S substituting for O near the interface of amorphous HfO2 on single-layer MoS2, 1.4 Å into the amorphous HfO2 from interface 2, at a site bonded to 3 Hf by TASK (remark: one site in one model; includes a wider rearrangement of the stack; the same calculation in HSE06 missed its lab check) => E(+2/0) − Ev, 1L-MoS2 1.27 eV
GaN(10-10) surface without adsorbates, reaction NH3(g) → NH2* + H* (dissociative adsorption; NH2 goes to the Ga atom and H to the N atom) at two top atoms that face each other across a trough (bare Ga and bare N), 1.32 nm² cell by rev-vdW-DF2//r²SCAN+rVV10 (remark: r2SCAN+rVV10 missed its lab check on barriers) => forward reaction barrier from the adsorbed state 0.19 eV, transition state energy with respect to the isolated reactants -1.33 eV, reverse activation energy 0.20 eV
amorphous In-Ga-Zn oxide (In:Ga:Zn = 5:1:6), O atom (of a hydroxyl; neighbours In at 2.23 Å (which has 6 O), In at 2.30 Å (6 O), In at 2.48 Å (6 O); H at 0.974 Å; 0.97 Å from the defect) at interstitial H (charge +1; as a hydroxyl; nearest metals In at 2.6 Å, Zn at 2.7 Å, In at 2.8 Å, In at 2.8 Å and Ga at 2.9 Å), 1 eV broadening, energy scale calibrated to ZnO's measured peak by r²SCAN with half a core hole (remark: such values missed their lab check; a learned potential made the glass) => oxygen K-edge photoabsorption onset (defined by σ reaching 0.25 Mb) 533.29 eV, centroid energy of the O K-edge absorption spectrum between 528 and 548 eV 539.58 eV, photon energy of the 1st of 3 absorption maxima at the oxygen K edge 535.1 eV, O K-edge NEXAFS peak energy (2nd peak out of 3) 536.9 eV, position of the 3rd of 3 oxygen K-edge X-ray absorption peaks 538.9 eV
bare (111)-oriented platinum surface, ordered monolayer of the carboxylic acid C3H6O2 (R-COOH → RCOO* + ½ H2, R = ethyl) by rev-vdW-DF2 (remark: this kind of calculation missed its lab check) => packing density with the lowest energy per molecule among 3.75, 4.28 and 5 5.00 molecules/nm²
a-Si3N4 with 4.3 NH2 sites and 4.3 NH sites per nm² of surface, C atom (in C11H20O2; bonded to H and 2 C) of reacted 2,2,6,6-tetramethyl-3,5-heptanedione (enol) (inserted into a surface Si-N bond), coverage 0.43 per nm² by PBEsol ΔSCF on r²SCAN+rVV10 geometries (remark: not checked against measurements; one small patch, and a learned potential made the glass; the surface is metastable, as it has a lower form; other products may be lower) => core-level C 1s binding-energy shift (relative to C bonded to H and 2 C in gaseous Hthd) -1.75 eV
In-Ga-O in the amorphous phase (In:Ga at. ratio 1:5), O atom (of a hydroxyl; neighbours Ga at 2.10 Å (which has 6 O), In at 2.13 Å (6 O), In at 2.33 Å (5 O); H at 0.980 Å; 0.98 Å from the defect) at interstitial H (charge +1; as a hydroxyl; nearest metals Ga at 2.3 Å, In at 2.4 Å, Ga at 2.5 Å, In at 2.7 Å and Ga at 2.8 Å) by LAK ΔSCF on r²SCAN geometries (remark: a learned potential made the glass; without the cell's charged background, about 0.2 eV higher per unit of positive charge) => O 1s XPS binding energy shift vs. the mean over O atoms in the defect-free film 1.39 eV
fluorinated β-Ga2O3(010) with 11.6 F/nm², ligand transfer F* + SiCl(CH3)3 → Cl* + SiF(CH3)3, which hands Cl to a top Ga atom (originally bonded to 3 F and 2 O), 1.37 nm² cell by r²SCAN+rVV10 (remark: this method missed its lab check on barriers; the surface is metastable, as it has a lower form) => intrinsic barrier from the adsorbed state 0.68 eV, TS energy relative to separated reactants -0.37 eV, barrier for the reverse step, starting from the adsorbed products 1.36 eV
amorphous Ga-Zn oxide (Ga:Zn = 1:1), O atom (of a hydroxyl; neighbours Ga at 1.89 Å (which has 4 O), Ga at 1.92 Å (4 O); H at 0.982 Å; 0.98 Å from the defect) at interstitial H (charge +1; as a hydroxyl; nearest metals Ga at 2.4 Å, Ga at 2.5 Å, Ga at 2.6 Å, Zn at 2.9 Å and Zn at 3.1 Å), 1 eV broadening, energy scale calibrated to ZnO's measured peak by r²SCAN with a full core hole (remark: not checked against measurements; a learned potential made the glass; includes a lasting rearrangement of the glass) => O K-edge absorption cross section at the 1st of 2 peaks 1.48 Mb, O K-edge absorption cross section at the 2nd of 2 peaks 1.37 Mb
in-plane Cl diffusion along the coincidence interface between Ir(111) and Si-terminated 3C-SiC(111), matched at 4:3 surface cells, rotated by 30°, SiC strained by 1.9% and 1.9% by GGA-PBEsol (remark: the same calculation in r2SCAN missed its lab check; an idealized interface) => vacancy-mediated migration barrier of substitutional Cl on Ir sites along [-101], as an Cl–vacancy pair 3.89 eV, vacancy-mediated migration barrier of substitutional Cl on Ir sites along [1-21], as an Cl–vacancy pair 3.89 eV
bixbyite In2O3 (space group Ia-3), F interstitial, net spin 1 μB at charge 0 and 0 μB at charge -1 by HSE (remark: from an extrapolated curve; such values missed their lab check) => Franck–Condon relaxation energy in charge state 0 after a vertical transition from charge state -1 1.26 eV
the gas-phase dissociative ionization e⁻ + Te(NMe2)2 → Te(NMe2) + NMe2⁺ (rearranged) + 2 e⁻ by r²SCAN-D4//ωB97X-D3(BJ) (remark: not checked against measurements) => minimum energy thermochemically required for the reaction at 0 K 7.46 eV
Ga-Zn-O in the amorphous phase (Ga:Zn at. ratio 1:2), O atom (bonded to 2 Ga and 1 Zn; 3.57 Å from the defect) at interstitial H (charge +1; as a hydroxyl; nearest metals Zn at 2.4 Å, Zn at 2.5 Å, Ga at 2.6 Å, Zn at 2.7 Å and Ga at 3.4 Å) by r²SCAN (remark: such values missed their lab check; a learned potential made the glass; includes a lasting rearrangement of the glass) => ¹⁷O quadrupolar coupling constant C_Q 4.96 MHz, EFG tensor asymmetry 0.21
HCOOH* → HCOO* + H* on Mo(321) precovered with 2.7 CH2CHCH2/nm², 1.11 nm² cell by harmonic transition-state theory on optB88-vdW//rev-vdW-DF2 (remark: the same calculation in rev-vdW-DF2 missed its lab check on clean surfaces' barriers; any barrier to entering the layer is left out) => log10 of the reactive sticking probability at 300 °C, assuming no blocking by the layer 0.0
PTa (space group I41md), free-standing 1.83 nm thick (100) film, 11 atomic layers by r²SCAN (remark: this method missed its lab check on elements' work functions; magnetic here, unlike the bulk, perhaps spuriously) => work function 4.79 eV
the reaction CH2CCH(CH2)O* → CH2CH(O)CCH* + H* on Rh(100) by harmonic transition-state theory on rev-vdW-DF2 (remark: this method missed its lab check on barriers) => log10 k_fwd (s⁻¹) at 200 °C 11.3, log10 k_fwd (s⁻¹) at 300 °C 11.6, log10 k_fwd (s⁻¹) at 400 °C 11.8, log10 of the backward rate constant in site⁻¹ s⁻¹ at 300 °C and unit coverages 7.0
alpha-Al2O3, Nb dopant on an Al site, charge -1, spin 3/2, about C3 symmetry, nucleus: Al with 6 O at 1.87 to 1.98 Å, 2.68 Å from the atom with the most spin by PBEsol on HSE06 geometries (remark: the isotropic part lacks core polarization) => ²⁷Al isotropic hyperfine coupling constant -1.41 MHz, ²⁷Al anisotropic hyperfine constant b (A∥ = a + 2b) 1.11 MHz
initially bare rutile SnO2(110), after replacing 4.7 O per nm² by S, reaction O(surface) + 1/2 S2(g) → S(surface) + 1/2 O2(g), 1.29 nm² cell by HSE06//r²SCAN+rVV10 (remark: not checked against measurements; sensitive to the slab's thickness) => avg. reaction energy, zero to current coverage 1.13 eV
single Mg_Si defect 5.6 Å beneath the Si-terminated ZrSi2(021) surface, axes c < a < b by rev-vdW-DF2 (remark: this method missed its lab check on pure metals) => reaction energy ΔE for host + Mg(s) → Mg-substituted host + Si(s) 1.48 eV
N segregated to the coincidence interface between Mo(001) and TiN(001), most stable site, one solute atom per 0.79 nm², matched at 8:9 surface cells, rotated by 45°, TiN strained by -0.7% and -0.7% by r²SCAN (remark: an idealized interface, with no sites tried inside the TiN) => smallest N-N spacing around the solute, measured from the solute atom 2.85 Å
α-cristobalite SiO2(101) with 4.9 single silanols per nm², reaction O-SiH2(NHtBu)* + HCOOH → O-SiH2(O2CH)* + tBuNH2 (co-reactant's ligand exchange; following O-H* + SiH2(NHtBu)2 → O-SiH2(NHtBu)* + tBuNH2; the grafted Si is bonded to one O of the surface), 1.63 nm² cell by rev-vdW-DF2//r²SCAN+rVV10 (remark: not checked against measurements) => reactant adsorption energy (negative if bound) -0.65 eV, E(separated products) − E(separated reactants) 0.06 eV, ΔE_rxn (separated reactants → separated products, best site found) -0.15 eV
N2H4* → NH2NH* + H* on Ru(0001) precovered with 2.0 CH2CHCHCH2/nm², 1.02 nm² cell by harmonic transition-state theory on RPBE//rev-vdW-DF2 (remark: any barrier to entering the layer is left out) => log10 of the reactive sticking probability at 300 °C, assuming no blocking by the layer -8.0
Ti substituting for Al at the coincidence interface of Al-terminated θ-CuAl2(001) with Ti(0001), substituting for Al 3.3 Å from the interface plane, one solute atom per 1.08 nm², matched at 3:15 surface cells, rotated by 15°, Ti strained by 0.1% and -3.6% by r²SCAN (remark: not checked against measurements; an idealized interface, with no sites tried inside the Ti; the partner has distorted; the host has moments that may be an artifact; the interface was relaxed in a higher electronic state) => segregation energy E_seg (zero: solute substituting in bulk CuAl2, negative: bound) -0.19 eV
a-In–Ga–Zn–O with cation ratio In:Ga:Zn = 5:1:3, O atom (bonded to 2 In, 1 Ga and 1 Zn; 3.68 Å from the defect) at an O vacancy with one H 2.5 Å away (charge -1; as H on metal; the missing O was bonded to 3 In and 1 Zn; the metals nearest to the vacant site are In at 1.6 Å, In at 1.8 Å, Zn at 2.7 Å, In at 2.7 Å and In at 3.3 Å) by HSE06 on r²SCAN geometries (remark: such values missed their lab check; a learned potential made the glass; metals trap two of the electrons, and in HSE06 such forms are almost never as stable as charge +1) => ¹⁷O quadrupolar coupling constant C_Q 1.71 MHz
Al diffusion along the coincidence interface of Cu(111) with Ta-terminated trigonal Ta2N(0001), matched at 13:9 surface cells, rotated by 13.9°, Ta2N strained by -1.2% and -1.2% by r²SCAN (remark: this method missed its lab check; an idealized interface) => diffusion activation energy along [-101], including any defect formation 1.55 eV, diffusion activation energy along [1-21], including any defect formation 1.55 eV, minimum activation energy over directions, referenced to bulk diffusion -0.33 eV, activation enthalpy of s·δ·Dgb relative to volume diffusion, lowest-energy direction -0.44 eV
O-atom transfer RuCl4(g) + N2O(g) → RuOCl4(g) + N2(g) by transition-state theory with Eckart tunneling on PBE0-D3(BJ)//ωB97X-D3(BJ) (remark: the same calculation in ωB97M-V missed its lab check on rates; a ground state's spin is unsure; spin-contaminated; a far lower saddle may exist) => log₁₀ of the second-order rate constant (cm³ molecule⁻¹ s⁻¹) in the infinite-pressure limit at 100 °C -35.5, log₁₀ of the second-order rate constant (cm³ molecule⁻¹ s⁻¹) in the infinite-pressure limit at 200 °C -30.6, log₁₀ of the second-order rate constant (cm³ molecule⁻¹ s⁻¹) in the infinite-pressure limit at 300 °C -27.4, log₁₀ of the second-order rate constant (cm³ molecule⁻¹ s⁻¹) in the infinite-pressure limit at 400 °C -25.2
NTa (space group P-62m), vanadium interstitial by PBEsol on r²SCAN geometries (remark: not checked against measurements; may not be converged with the cell's size) => heat of solution of V from bulk vanadium 7.62 eV
NH2/H-terminated AlN(10-10), with one NH2 per surface Al and one H per surface N, reaction N-AlMe(OiPr)* + NH2 → N-Al(NH2)(OiPr)* + Me (ligand's substitution by a radical; following N-H* + AlMe2(OiPr) → N-AlMe(OiPr)* + CH4; the grafted Al is bonded to one N and one NH2 of the surface), 0.93 nm² cell by ωB97M-V//r²SCAN+rVV10 (remark: not checked against measurements) => adsorption energy before reaction (negative if bound) -0.36 eV, energy of reaction between isolated reactants and isolated products -1.17 eV, reaction energy from separated reactants to adsorbed products, before desorption -1.40 eV, E_des of the gaseous product 0.23 eV
4H-CSi (space group P63mc), Ru interstitial, net spin 0 μB at charge 0 and 1 μB at charge -1 by HISS (remark: one charge is never the lowest (negative U); this method missed its lab check) => charge-state transition level (1-/0) referenced to the VBM 2.57 eV, charge-state transition level (1-/0) under the CBM 1.11 eV
excess hydrogen atom in a-Ru37Ta37N26, in one cell, at the highest saddle of the easiest endless path, with nearby atoms Ru 1.67, Ta 1.78, Ta 1.81 Å away, without zero-point energy by RPBE on rescaled r²SCAN geometries (remark: not checked against measurements; for H in metallic glasses such barriers are mostly above the measured ones; a learned potential made the glass) => overall activation barrier per atom for permeation from H2 in the gas phase 0.53 eV, Ea,diff 0.54 eV
a-In–Ga–Zn–O with cation ratio In:Ga:Zn = 1:3:6, Zn atom (bonded to 4 O; 3.91 Å from the defect) at interstitial H (charge -1; as H on metal; nearest metals Zn at 1.7 Å, Zn at 1.8 Å, Zn at 1.9 Å, Zn at 2.4 Å and Ga at 3.1 Å) by LAK on r²SCAN geometries (remark: such values missed their lab check; a learned potential made the glass; usually not the lowest form at this charge; includes a lasting rearrangement of the glass) => ⁶⁷Zn NMR quadrupolar coupling parameter C_Q -17.4 MHz
reaction TiCpCl3* + SiCl3* → TiCpCl2* + SiCl4* on Si/Ti-terminated Ti5Si3(0001) by harmonic transition-state theory on rev-vdW-DF2 (remark: this method missed its lab check on barriers; the program warned about an electronic state; close to its periodic image, so may depend on the cell's size; only an estimate, as no saddle converged) => common logarithm of the rate constant of the forward reaction in s⁻¹ per site, at 200 °C and unit coverages -5.5, common logarithm of the rate constant of the forward reaction in s⁻¹ per site, at 300 °C and unit coverages -2.1, common logarithm of the rate constant of the forward reaction in s⁻¹ per site, at 400 °C and unit coverages 0.3
aqueous YCl2(H2O)-OY(OH)2(H2O) + F⁻ reaction (Y–O cleavage, Y2O3 cluster model), 3 further explicit waters, etchant at 1 mol/L, a path on which the metal first binds the new group by LC-ωPBE-D3(BJ)/SMD//B3LYP-D4 (remark: this method missed its lab check; the change with temperature is unreliable; the metal has fewer neighbors than in many solids, so may react far more easily than its film; the metal may hold too few waters; ωB97M-V's barriers on metals are below measured ones; forms with a further bridge, which can be much lower, were left out) => log10 k (Eyring, per bond, k in s⁻¹, 80 °C, 1 M etchant) 5.1